Crystal & Symmetry & Method & Remark & Theoretical smallest direct band-gap energy E_g,dir [eV] \\
\hline
Sm3Au3Bi4 & No. 220 & hybrid DFT (HSE06) & 4f levels left out & 0.82 \\